According to r2SCAN+rVV10, a surface Hf atom (bonded to 6 O, and to Br of the adsorbate; 1.9 Å below the adsorbate-free surface's top heavy atom) beside intact adsorbed HBr on hydroxylated monoclinic HfO2(-111), with 2.3 terminal OH and 2.3 bridging OH per nm² (coverage 0.76 per nm²) (remark: at best metastable, as a reacted form is lower) has a shortest bond length Hf-O of 2.00 Å, a longest bond length Hf-O of 2.25 Å and a bond length Hf-Br (to the adsorbate) of 3.20 Å.